Ni9PdSb2 in P4/mmm, No. 123; r2SCAN; main component V_zz of the EFG tensor at Pd: -1.49 ×10²¹ V/m²; palladium electric field gradient (EFG) asymmetry parameter: 0.00; abs(C_Q) for Pd: 23.7 MHz; highest-frequency Pd NQR line: 7.11 MHz; main component V_zz of the EFG tensor at Sb: 0.25 ×10²¹ V/m²; antimony electric field gradient (EFG) asymmetry parameter: 0.00
Mg2CuAu4In in R-3m, No. 166; r2SCAN; main component V_zz of the EFG tensor at Mg: 0.29 ×10²¹ V/m²; magnesium electric field gradient (EFG) asymmetry parameter: 0.00; abs(C_Q) for Mg: 1.41 MHz; highest-frequency Mg NQR line: 0.422 MHz; main component V_zz of the EFG tensor at Cu: -0.55 ×10²¹ V/m²; copper electric field gradient (EFG) asymmetry parameter: 0.00
CsNpF6 in R-3, No. 148; r2SCAN+U; main component V_zz of the EFG tensor at Cs: 7.35 ×10²¹ V/m²; cesium electric field gradient (EFG) asymmetry parameter: 0.08; abs(C_Q) for Cs: 0.610 MHz; highest-frequency Cs NQR line: 0.131 MHz; main component V_zz of the EFG tensor at F: 5.17 ×10²¹ V/m²; fluorine electric field gradient (EFG) asymmetry parameter: 0.47
NaAgPb2I6 in R3, No. 146; r2SCAN+rVV10; main component V_zz of the EFG tensor at Na: 0.02 ×10²¹ V/m²; sodium electric field gradient (EFG) asymmetry parameter: 0.00; abs(C_Q) for Na: 0.051 MHz; highest-frequency Na NQR line: 0.026 MHz; main component V_zz of the EFG tensor at Ag: -0.032 ×10²¹ V/m²; silver electric field gradient (EFG) asymmetry parameter: 0.00
AcNiTcO6 in P312; r2SCAN+U; main component V_zz of the EFG tensor at Ni: 0.154 ×10²¹ V/m²; nickel electric field gradient (EFG) asymmetry parameter: 0.00; abs(C_Q) for Ni: 0.604 MHz; highest-frequency Ni NQR line: 0.302 MHz; main component V_zz of the EFG tensor at Ac: -4.97 ×10²¹ V/m²; actinium electric field gradient (EFG) asymmetry parameter: 0.00
K2CeSe3 in C2/m, No. 12; r2SCAN+rVV10; main component V_zz of the EFG tensor at Ce: 2.05 ×10²¹ V/m²; cerium electric field gradient (EFG) asymmetry parameter: 0.37
NaTl2CaBr5 in Cmc21; r2SCAN+rVV10; main component V_zz of the EFG tensor at Na: -0.90 ×10²¹ V/m²; sodium electric field gradient (EFG) asymmetry parameter: 0.92; abs(C_Q) for Na: 2.26 MHz; highest-frequency Na NQR line: 1.28 MHz; main component V_zz of the EFG tensor at Ca: 0.89 ×10²¹ V/m²; calcium electric field gradient (EFG) asymmetry parameter: 0.38
SrCo2GeN in Cmcm; r2SCAN; main component V_zz of the EFG tensor at N: 1.90 ×10²¹ V/m²; nitrogen electric field gradient (EFG) asymmetry parameter: 0.67; abs(C_Q) for N: 0.939 MHz; highest-frequency N NQR line: 0.863 MHz
In4Ge in C2/m, No. 12; r2SCAN; main component V_zz of the EFG tensor at Ge: -4.65 ×10²¹ V/m²; germanium electric field gradient (EFG) asymmetry parameter: 0.11; abs(C_Q) for Ge: 22.0 MHz; highest-frequency Ge NQR line: 3.67 MHz
calcium ruthenium trioxide in Pnma, No. 62; r2SCAN; main component V_zz of the EFG tensor at Ca: -2.03 ×10²¹ V/m²; calcium electric field gradient (EFG) asymmetry parameter: 0.02; abs(C_Q) for Ca: 2.00 MHz; highest-frequency Ca NQR line: 0.428 MHz; main component V_zz of the EFG tensor at Ru: -2.32 ×10²¹ V/m²; ruthenium electric field gradient (EFG) asymmetry parameter: 0.67
K4U3Si4O17 in C2/m, No. 12; r2SCAN+U; main component V_zz of the EFG tensor at Si: 1.92 ×10²¹ V/m²; silicon electric field gradient (EFG) asymmetry parameter: 0.60
PuRu3B2 in P6/mmm; r2SCAN; main component V_zz of the EFG tensor at Ru: 9.52 ×10²¹ V/m²; ruthenium electric field gradient (EFG) asymmetry parameter: 0.36; abs(C_Q) for Ru: 106 MHz; highest-frequency Ru NQR line: 31.0 MHz; main component V_zz of the EFG tensor at B: -0.07 ×10²¹ V/m²; boron electric field gradient (EFG) asymmetry parameter: 0.00
KSn2I5 in I4/mcm, No. 140; r2SCAN+rVV10; main component V_zz of the EFG tensor at K: 0.33 ×10²¹ V/m²; potassium electric field gradient (EFG) asymmetry parameter: 0.00; abs(C_Q) for K: 0.481 MHz; highest-frequency K NQR line: 0.241 MHz; main component V_zz of the EFG tensor at Sn: 11.1 ×10²¹ V/m²; tin electric field gradient (EFG) asymmetry parameter: 0.54
YbYAl6(BO3)8 in R32, No. 155; r2SCAN; main component V_zz of the EFG tensor at Y: -4.31 ×10²¹ V/m²; yttrium electric field gradient (EFG) asymmetry parameter: 0.07
Ti2NbBi in P4/mmm, No. 123; r2SCAN; main component V_zz of the EFG tensor at Ti: -7.42 ×10²¹ V/m²; titanium electric field gradient (EFG) asymmetry parameter: 0.14; abs(C_Q) for Ti: 44.3 MHz; highest-frequency Ti NQR line: 9.48 MHz; main component V_zz of the EFG tensor at Nb: -11.6 ×10²¹ V/m²; niobium electric field gradient (EFG) asymmetry parameter: 0.00
Th6Mn23 in Fm-3m, No. 225; r2SCAN; main component V_zz of the EFG tensor at Th: 24.2 ×10²¹ V/m²; thorium electric field gradient (EFG) asymmetry parameter: 0.00; abs(C_Q) for Th: 1818 MHz; highest-frequency Th NQR line: 545 MHz
CaPdCd in Pnma, No. 62; r2SCAN; main component V_zz of the EFG tensor at Ca: 1.43 ×10²¹ V/m²; calcium electric field gradient (EFG) asymmetry parameter: 0.12; abs(C_Q) for Ca: 1.41 MHz; highest-frequency Ca NQR line: 0.302 MHz; main component V_zz of the EFG tensor at Pd: -5.40 ×10²¹ V/m²; palladium electric field gradient (EFG) asymmetry parameter: 0.85
RbAgCmTe3 in Cmcm; r2SCAN+rVV10; main component V_zz of the EFG tensor at Rb: 0.73 ×10²¹ V/m²; rubidium electric field gradient (EFG) asymmetry parameter: 0.11; abs(C_Q) for Rb: 2.35 MHz; highest-frequency Rb NQR line: 1.18 MHz; main component V_zz of the EFG tensor at Ag: -2.82 ×10²¹ V/m²; silver electric field gradient (EFG) asymmetry parameter: 0.47
Mg2Mn3CrS8 in C2/m, No. 12; r2SCAN; main component V_zz of the EFG tensor at Mg: 0.52 ×10²¹ V/m²; magnesium electric field gradient (EFG) asymmetry parameter: 0.32; abs(C_Q) for Mg: 2.51 MHz; highest-frequency Mg NQR line: 0.738 MHz; main component V_zz of the EFG tensor at Cr: -1.56 ×10²¹ V/m²; chromium electric field gradient (EFG) asymmetry parameter: 0.18
Ba3Pu2MoO9 in Pc, No. 7; r2SCAN+U; main component V_zz of the EFG tensor at Mo: -9.41 ×10²¹ V/m²; molybdenum electric field gradient (EFG) asymmetry parameter: 0.09; abs(C_Q) for Mo: 5.00 MHz; highest-frequency Mo NQR line: 1.50 MHz
Ba2SmCu3O6 in P4/mmm, No. 123; r2SCAN+U; main component V_zz of the EFG tensor at Ba: 14.2 ×10²¹ V/m²; barium electric field gradient (EFG) asymmetry parameter: 0.00; abs(C_Q) for Ba: 81.0 MHz; highest-frequency Ba NQR line: 40.5 MHz
RbSrNbS4 in P21/m, No. 11; r2SCAN+rVV10; main component V_zz of the EFG tensor at Rb: 1.29 ×10²¹ V/m²; rubidium electric field gradient (EFG) asymmetry parameter: 0.68; abs(C_Q) for Rb: 4.15 MHz; highest-frequency Rb NQR line: 2.23 MHz; main component V_zz of the EFG tensor at Sr: 3.95 ×10²¹ V/m²; strontium electric field gradient (EFG) asymmetry parameter: 0.50
VMoP2 in P-3m1, No. 164; r2SCAN; main component V_zz of the EFG tensor at V: -1.87 ×10²¹ V/m²; vanadium electric field gradient (EFG) asymmetry parameter: 0.00; abs(C_Q) for V: 2.35 MHz; highest-frequency V NQR line: 0.504 MHz; main component V_zz of the EFG tensor at Mo: -3.62 ×10²¹ V/m²; molybdenum electric field gradient (EFG) asymmetry parameter: 0.00
VTe5 in Cmcm, No. 63; r2SCAN+rVV10; main component V_zz of the EFG tensor at V: 3.28 ×10²¹ V/m²; vanadium electric field gradient (EFG) asymmetry parameter: 0.21; abs(C_Q) for V: 4.13 MHz; highest-frequency V NQR line: 0.881 MHz